{"formula": "PtSn2", "sg": "P21/c", "xc": "r²SCAN", "imaginary part of the interband dielectric function at 0.5 eV": 67, "imaginary part of the interband dielectric function at 0.75 eV": 42, "imaginary part of the interband dielectric function at 1 eV": 33, "imaginary part of the interband dielectric function at 1.25 eV": 25, "imaginary part of the interband dielectric function at 1.5 eV": 18, "imaginary part of the interband dielectric function at 2 eV": 16}
{"formula": "ScFeRuSi2", "sg": "I-4m2", "xc": "r²SCAN", "imaginary part of the interband dielectric function at 0.5 eV": 67, "imaginary part of the interband dielectric function at 0.75 eV": 43, "imaginary part of the interband dielectric function at 1 eV": 36, "imaginary part of the interband dielectric function at 1.25 eV": 33, "imaginary part of the interband dielectric function at 1.5 eV": 28, "imaginary part of the interband dielectric function at 2 eV": 19}
{"formula": "LaPd3Al2", "sg": "Cmcm", "xc": "r²SCAN", "imaginary part of the interband dielectric function at 0.5 eV": 71, "imaginary part of the interband dielectric function at 0.75 eV": 48, "imaginary part of the interband dielectric function at 1 eV": 38, "imaginary part of the interband dielectric function at 1.25 eV": 39, "imaginary part of the interband dielectric function at 1.5 eV": 24, "imaginary part of the interband dielectric function at 2 eV": 15}
{"formula": "LaC", "sg": "C2/m", "xc": "r²SCAN", "imaginary part of the interband dielectric function at 0.5 eV": 43, "imaginary part of the interband dielectric function at 0.75 eV": 38, "imaginary part of the interband dielectric function at 1 eV": 28, "imaginary part of the interband dielectric function at 1.25 eV": 24, "imaginary part of the interband dielectric function at 1.5 eV": 17, "imaginary part of the interband dielectric function at 2 eV": 10}
{"formula": "Y8PdGe3Te4", "sg": "R-3m", "xc": "r2SCAN+rVV10", "imaginary part of the interband dielectric function at 0.5 eV": 16, "imaginary part of the interband dielectric function at 0.75 eV": 11, "imaginary part of the interband dielectric function at 1 eV": 10, "imaginary part of the interband dielectric function at 1.25 eV": 9.9, "imaginary part of the interband dielectric function at 1.5 eV": 11, "imaginary part of the interband dielectric function at 2 eV": 11}
{"formula": "PdCu2Zn8", "sg": "Imm2", "xc": "r²SCAN", "imaginary part of the interband dielectric function at 0.5 eV": 129, "imaginary part of the interband dielectric function at 0.75 eV": 58, "imaginary part of the interband dielectric function at 1 eV": 29, "imaginary part of the interband dielectric function at 1.25 eV": 18, "imaginary part of the interband dielectric function at 1.5 eV": 17, "imaginary part of the interband dielectric function at 2 eV": 17}
{"formula": "SrCa8Rh2", "sg": "C2/m", "xc": "r²SCAN", "imaginary part of the interband dielectric function at 3 eV": 4.5, "imaginary part of the interband dielectric function at 5 eV": 2.6}
{"formula": "ZnGa2Al2", "sg": "Ibam", "xc": "r²SCAN", "imaginary part of the interband dielectric function at 3 eV": 12, "imaginary part of the interband dielectric function at 5 eV": 2.5}